DFT results

crystal & space group & system & method & remark & result \\
\hline
InAl4P2As3 & I-4m2 & - & SevenNet-0 (machine-learned potential) & - & lowest optical phonon at the zone centre (negative if imaginary) 57.66 cm⁻¹ \\
VCuZn2 & P4/mmm & - & PET-OMat-S (machine-learned potential) & not the ground state & lowest optical phonon at the zone centre (negative if imaginary) 124.1 cm⁻¹ \\
Ag2HgGeS4 & I-42m, tetragonal & - & GGA-PBEsol & - & lowest optical phonon at the zone centre (negative if imaginary) 25.07 cm⁻¹ \\
C18H12ClN3O3 & P-1, triclinic & - & rVV10 & - & lowest optical phonon at the zone centre (negative if imaginary) 22.47 cm⁻¹ \\
Zn4NiMnGa2 & P4/mmm, tetragonal & - & SevenNet-l3i5 (machine-learned potential) & not the ground state & lowest optical phonon at the zone centre (negative if imaginary) -59.91 cm⁻¹ \\
Pb6CdS7 & I4/mmm & - & PET-OMat-S (machine-learned potential) & - & lowest optical phonon at the zone centre (negative if imaginary) -72.86 cm⁻¹ \\
Ca2NiCu3Ga4 & P-4m2 & - & GGA-PBEsol & - & lowest optical phonon at the zone centre (negative if imaginary) 56.11 cm⁻¹ \\
InAl3BN5 & Cm, monoclinic & - & PET-OMat-S (machine-learned potential) & - & lowest optical phonon at the zone centre (negative if imaginary) -278.1 cm⁻¹ \\
In4BiS3 & I4/mmm, tetragonal & - & PET-MAD-S 1.6 (machine-learned potential) & - & lowest optical phonon at the zone centre (negative if imaginary) -75.42 cm⁻¹ \\
Y2SnTe4 & Cm, monoclinic & - & PET-OMat-S (machine-learned potential) & - & lowest optical phonon at the zone centre (negative if imaginary) 43.58 cm⁻¹ \\
BaLiBiTe3 & P2_1/m, monoclinic & - & PET-MAD-S 1.6 (machine-learned potential) & - & lowest optical phonon at the zone centre (negative if imaginary) 29.73 cm⁻¹ \\
BaSiF6 & R-3, rhombohedral & - & GGA-PBEsol & - & lowest optical phonon at the zone centre (negative if imaginary) 80.27 cm⁻¹; onset of strong absorption (10 per μm) 8.576 eV; reflectance at 589 nm 4.029 %; refractive index at 589 nm 1.502; extinction coefficient at 589 nm 0.000; refractive index at 193 nm 1.616 \\
NaAg3HfTe4 & P-43m, cubic & - & r²SCAN & - & lowest optical phonon at the zone centre (negative if imaginary) 31.94 cm⁻¹ \\
InBN2 & R3m & on the lattice of GaBN2 & GGA-PBEsol & - & lowest optical phonon at the zone centre (negative if imaginary) 148.2 cm⁻¹; mean electronic relative permittivity 6.889; long-wavelength refractive index (mean over directions) 2.625 \\
TaPd2Au & I4/mmm, tetragonal & - & HISS & - & lowest optical phonon at the zone centre (negative if imaginary) 113.7 cm⁻¹ \\
α-cristobalite GeO2 & P4_12_12, tetragonal & - & PET-OMat-S (machine-learned potential) & - & lowest optical phonon at the zone centre (negative if imaginary) 57.02 cm⁻¹ \\
Lu3NbO7 & Cmcm, orthorhombic & - & MACE-MPA-0 (machine-learned potential) & - & lowest optical phonon at the zone centre (negative if imaginary) -102.0 cm⁻¹ \\
Sc2Al3InN6 & P1 & - & PET-OMAD-S (machine-learned potential) & - & lowest optical phonon at the zone centre (negative if imaginary) 130.5 cm⁻¹ \\
TaCoNiPt & F-43m & - & PET-OMat-S (machine-learned potential) & - & lowest optical phonon at the zone centre (negative if imaginary) 124.0 cm⁻¹ \\
Ti6Si2BC & C2/m, monoclinic & - & PET-OMat-S (machine-learned potential) & - & lowest optical phonon at the zone centre (negative if imaginary) 169.3 cm⁻¹ \\
K4Mg2SnSi & Amm2, orthorhombic & - & PET-OMat-S (machine-learned potential) & - & lowest optical phonon at the zone centre (negative if imaginary) 57.46 cm⁻¹ \\
Hf4Ga3Al & Pmm2, orthorhombic & - & PET-OMat-S (machine-learned potential) & - & lowest optical phonon at the zone centre (negative if imaginary) 53.26 cm⁻¹ \\
Pd6AuCu2Sn3 & Pmmm, orthorhombic & - & GGA-PBEsol & - & lowest optical phonon at the zone centre (negative if imaginary) 54.37 cm⁻¹ \\
ZrMnIrGe & F-43m & - & GGA-PBEsol & - & lowest optical phonon at the zone centre (negative if imaginary) 168.4 cm⁻¹ \\
La2CoN3 & Immm, orthorhombic & - & GGA-PBEsol & - & lowest optical phonon at the zone centre (negative if imaginary) 115.4 cm⁻¹ \\
K2NiCoH6 & P-3m1 & - & MACE-MPA-0 (machine-learned potential) & - & lowest optical phonon at the zone centre (negative if imaginary) 84.49 cm⁻¹ \\
ScNiZnAl & F-43m, cubic & - & HSE & - & lowest optical phonon at the zone centre (negative if imaginary) 103.9 cm⁻¹ \\
LaGeTaO6 & P4_2nm, tetragonal & - & GGA-PBEsol & - & lowest optical phonon at the zone centre (negative if imaginary) -55.48 cm⁻¹; mean electronic relative permittivity 4.935; long-wavelength refractive index (mean over directions) 2.221; birefringence (extraordinary less ordinary index) 0.027 \\
Ga5ScN6 & Pmm2, orthorhombic & - & PET-OMat-S (machine-learned potential) & - & lowest optical phonon at the zone centre (negative if imaginary) 95.06 cm⁻¹ \\
CrWNi10 & Cm & - & PET-OMat-S (machine-learned potential) & - & lowest optical phonon at the zone centre (negative if imaginary) 90.01 cm⁻¹ \\
TiSe2 & - & sheet & GGA-PBEsol & - & lowest optical phonon at the zone centre (negative if imaginary) 136.2 cm⁻¹ \\
Y6CdIn5 & Cmmm, orthorhombic & - & MACE-MPA-0 (machine-learned potential) & - & lowest optical phonon at the zone centre (negative if imaginary) 36.13 cm⁻¹ \\